Ag2InBSe4 [I-4, tetragonal], interstitial Na by the study of a defect (r²SCAN, against HSE06's band edges) -> defect formation enthalpy at mid-gap E_F under the growth conditions most favourable to the defect 1.92 eV, interstitial formation energy at mid-gap (elemental reference) -0.71 eV
GaAl7O12 [R-3, rhombohedral], interstitial Fe by the study of a defect (r²SCAN, against HSE06's band edges) -> defect formation enthalpy at mid-gap E_F under the growth conditions most favourable to the defect 4.62 eV, interstitial formation energy at mid-gap (elemental reference) 4.62 eV
BiTa7O19 [P-6c2], interstitial Au by the study of a defect (r²SCAN, against HSE06's band edges) -> defect formation enthalpy at mid-gap E_F under the growth conditions most favourable to the defect 2.01 eV, mid-gap formation enthalpy ΔH_f of the Au interstitial (Δμ_Au = 0 relative to the element) 2.01 eV
AgHg2BS4 [Pmn21, orthorhombic], Be substitutional on B by the study of a defect (r²SCAN, against HSE06's band edges) -> defect formation enthalpy at mid-gap E_F under the growth conditions most favourable to the defect 0.55 eV, mid-gap defect formation energy minimised over sites and allowed chemical potentials 0.55 eV
Cu3PSe4 [Pmn21, orthorhombic], interstitial Si by the study of a defect (r²SCAN, against HSE06's band edges) -> defect formation enthalpy at mid-gap E_F under the growth conditions most favourable to the defect 2.84 eV, interstitial formation energy at mid-gap (elemental reference) 1.50 eV
SnWO4 [Pnna], interstitial Pt by the study of a defect (r²SCAN, against HSE06's band edges) -> defect formation enthalpy at mid-gap E_F under the growth conditions most favourable to the defect 3.51 eV, interstitial formation energy at mid-gap (elemental reference) 2.20 eV
CuAu-ordered InGaSb2 [P-4m2], Ni on Ga's site by the study of a defect (r²SCAN+rVV10, against HSE06's band edges) -> defect formation enthalpy at mid-gap E_F under the growth conditions most favourable to the defect 1.39 eV
rock-salt PbSe [Fm-3m], interstitial Mg by the study of a defect (r²SCAN+rVV10, against HSE06's band edges) -> defect formation enthalpy at mid-gap E_F under the growth conditions most favourable to the defect 1.07 eV, interstitial formation energy at mid-gap (elemental reference) -0.54 eV
SnGe7Te8 [R3m, rhombohedral], Bi substitutional on Te by the study of a defect (r²SCAN+rVV10, against HSE06's band edges) -> defect formation enthalpy at mid-gap E_F under the growth conditions most favourable to the defect 0.96 eV
B4C [Cm, monoclinic], interstitial Au by the study of a defect (r²SCAN, against HSE06's band edges) -> defect formation enthalpy at mid-gap E_F under the growth conditions most favourable to the defect 8.72 eV, interstitial formation energy at mid-gap (elemental reference) 8.72 eV
Cu3PSe2S2 [Pmn21], Ag on Cu's site by the study of a defect (r²SCAN, against HSE06's band edges) -> defect formation enthalpy at mid-gap E_F under the growth conditions most favourable to the defect 0.16 eV, mid-gap defect formation energy minimised over sites and allowed chemical potentials 0.16 eV
ZnSnAsP [I212121, orthorhombic], interstitial C by the study of a defect (r²SCAN, against HSE06's band edges) -> defect formation enthalpy at mid-gap E_F under the growth conditions most favourable to the defect 4.38 eV, interstitial formation energy at mid-gap (elemental reference) 4.38 eV
Mg2GaSbN4 [Pmn21, orthorhombic], interstitial Co by the study of a defect (r²SCAN, against HSE06's band edges) -> defect formation enthalpy at mid-gap E_F under the growth conditions most favourable to the defect 3.52 eV, interstitial formation energy at mid-gap (elemental reference) 2.95 eV
LTA-type zeolite SiO2, Se substitutional on Si by the study of a defect (r²SCAN, against HSE06's band edges) -> defect formation enthalpy at mid-gap E_F under the growth conditions most favourable to the defect 1.90 eV
Ca3SbBO3 [P63/mmc, hexagonal], interstitial Cl by the study of a defect (r²SCAN, against HSE06's band edges, with one trapped carrier's self-interaction removed) -> defect formation enthalpy at mid-gap E_F under the growth conditions most favourable to the defect 2.07 eV, interstitial formation energy at mid-gap (elemental reference) -0.92 eV
wurtzite ZnO [P63mc], N on O's site by the study of a defect (r²SCAN, against HSE06's band edges) -> defect formation enthalpy at mid-gap E_F under the growth conditions most favourable to the defect 2.41 eV